Computed values

The reaction Mg* + 2 F* + Al(CH3)3(g) → Mg vacancy + MgF(CH3)(g) + AlF(CH3)2(g) at a top Mg atom (originally bonded to 5 F) on MgF₂ (110) (1.58 nm^2 surface supercell) was studied in RPBE//r2SCAN+rVV10 (remark: r2SCAN+rVV10 missed its lab check on which materials etch), where its energy of the overall reaction per atom removed equals 4.24 eV.

The reaction Y* + 3 F* + TMEDA(g) → Y vacancy + YF3(TMEDA)(g) (TMEDA = tetramethylethylenediamine) at a top Y atom (originally bonded to 8 F) on YF₃ (010) (1.66 nm^2 surface supercell) was studied in rev-vdW-DF2//r2SCAN+rVV10 (remark: not checked against measurements), where its energy of the overall reaction per atom removed equals 3.46 eV.

The reaction Sn* + 4 F* + 3 Hacac(g) → Sn vacancy + SnF(acac)3(g) + 3 HF(g) at a top Sn atom (originally bonded to 6 F) on SnF₄ (001) (1.65 nm^2 surface supercell) was studied in rev-vdW-DF2//r2SCAN+rVV10 (remark: r2SCAN+rVV10 missed its lab check on which materials etch), where its energy of the overall reaction per atom removed equals 3.25 eV.

Within ωB97M-V//r2SCAN+rVV10, the reaction Zn* + 2 F* + 2 HCOOH(g) → Zn vacancy + Zn(HCOO)2(g) + 2 HF(g) at a top Zn atom (originally bonded to 5 F) on ZnF2(110) (1.65 nm² cell) (remark: r2SCAN+rVV10 missed its lab check on which materials etch) is found to have an energy of the overall reaction per atom removed of 3.34 eV.

Within RPBE//r2SCAN+rVV10, the reaction Zr* + 4 F* + 2 Zn(C2H5)2(g) → ZrF2(C2H5)2(g) + 2 ZnF(C2H5)(g) at the added Zr atom (originally bonded to 6 F) on β-ZrF₄(100) slab with one ZrF₄ unit added (1.54 nm^2 surface supercell) (remark: r2SCAN+rVV10 missed its lab check on which materials etch) is found to have an energy of the overall reaction per atom removed of 2.32 eV.

The reaction Cd* + 2 F* + 2 Al(CH3)3(g) → Cd vacancy + Cd(CH3)2(g) + 2 AlF(CH3)2(g) at a top Cd atom (originally bonded to 7 F) on CdF₂ (111) (1.50 nm^2 surface supercell) was studied in ωB97M-V//r2SCAN+rVV10 (remark: r2SCAN+rVV10 missed its lab check on which materials etch), where its energy of the overall reaction per atom removed equals 1.86 eV.

The reaction Al* + 3 F* + CH3SH(g) → AlF2(SCH3)(g) + HF(g) at the added Al atom (originally bonded to 5 F) on (011̄2) face of α-AlF₃ after addition of one AlF₃ formula unit (1.92 nm^2 surface supercell) was studied in ωB97M-V//r2SCAN+rVV10 (remark: r2SCAN+rVV10 missed its lab check on which materials etch), where its energy of the overall reaction per atom removed equals 4.05 eV.

The etch reaction 1/2 Al2O3(s) + 3 H(Me2amd)(g) → Al(Me2amd)3(g) + 1.5 H2O(g) (Me2amd = N,N'-dimethylacetamidinate) of bulk Al2O3 (space group R-3c) was studied in rev-vdW-DF2//r2SCAN+rVV10 (remark: only r2SCAN+rVV10 has a lab check's verdict), where its energy of the overall reaction per atom removed equals 1.59 eV.